According to PBEsol, rhombohedral Sb (R-3m) (at 1 GPa) (remark: doubtful) has a D(E) averaged from about 0.2 eV below to about 0.2 eV above E_F of 0.079 states/eV per atom, a direction-averaged Drude plasma frequency of 2.655 eV, a free-carrier plasma energy in the ab plane of 2.949 eV, a direction-averaged ρλ of 66.19 10⁻¹⁶ Ω m², a bulk resistivity × MFP, basal plane of 55.79 10⁻¹⁶ Ω m² and a ρλ along the c-axis of 105.5 10⁻¹⁶ Ω m².
At the r2SCAN level, face-centered cubic Rh (at 5 GPa) shows a D(E) averaged from about 0.2 eV below to about 0.2 eV above E_F of 1.215 states/eV per atom and an avg. Fermi velocity v_F of 6.465 10⁵ m/s.
According to PBEsol, AlCo2Nb (P4/mmm) has a D(E) averaged from about 0.2 eV below to about 0.2 eV above E_F of 0.715 states/eV per atom, an avg. Fermi velocity v_F of 3.876 10⁵ m/s, a Voigt–Reuss–Hill shear modulus of 99.51 GPa, a modulus of elasticity (Hill average) of 257.9 GPa, a single-crystal elastic constant C11 of 328.2 GPa and a single-crystal elastic constant C12 of 142.4 GPa.
At the TPSS level, Al3N2P (P3m1) shows a D(E) averaged from about 0.2 eV below to about 0.2 eV above E_F of 0.113 states/eV per atom.
According to PBE, fcc Pd (at 20 GPa) has a D(E) averaged from about 0.2 eV below to about 0.2 eV above E_F of 2.040 states/eV per atom, an avg. Fermi velocity v_F of 3.061 10⁵ m/s, a direction-averaged Drude plasma frequency of 7.697 eV and a direction-averaged ρλ of 4.021 10⁻¹⁶ Ω m². In experiments on Pd (Fm-3m) at ambient pressure, the plasma energy is 6.5 eV (crystalline, Drude fit).
At the r²SCAN+rVV10 level, ZnSe (P63/mmc) (remark: doubtful) shows a D(E) averaged from about 0.2 eV below to about 0.2 eV above E_F of 0.033 states/eV per atom.
According to SCAN, Cu (Fm-3m) (at 3 GPa) has a D(E) averaged from about 0.2 eV below to about 0.2 eV above E_F of 0.282 states/eV per atom and an avg. Fermi velocity v_F of 11.47 10⁵ m/s.
According to PBEsol, C2MoTa (P-3m1) (keeping the TaNbC2 lattice) has a D(E) averaged from about 0.2 eV below to about 0.2 eV above E_F of 0.603 states/eV per atom and an avg. Fermi velocity v_F of 3.447 10⁵ m/s.
According to PBE, B2 AgSc (Pm-3m) has a D(E) averaged from about 0.2 eV below to about 0.2 eV above E_F of 0.839 states/eV per atom and an avg. Fermi velocity v_F of 4.461 10⁵ m/s.
According to PBEsol, TiAu2Al (Fm-3m) (on the lattice of TiCu2Al) has a D(E) averaged from about 0.2 eV below to about 0.2 eV above E_F of 0.477 states/eV per atom and an avg. Fermi velocity v_F of 5.328 10⁵ m/s.
At the optB88-vdW level, Co2RuTa (P4/mmm) shows a D(E) averaged from about 0.2 eV below to about 0.2 eV above E_F of 1.054 states/eV per atom and an avg. Fermi velocity v_F of 3.216 10⁵ m/s.
According to PBE, AgLi (Pm-3m) (keeping the ScAg lattice) has a D(E) averaged from about 0.2 eV below to about 0.2 eV above E_F of 0.310 states/eV per atom.